Calculated properties

Crystal & Symmetry & Method & Enthalpy of formation [eV atom⁻¹] \\
\hline
ScCs3Br6 & Fm-3m, no. 225 & GGA-PBEsol & -1.90 \\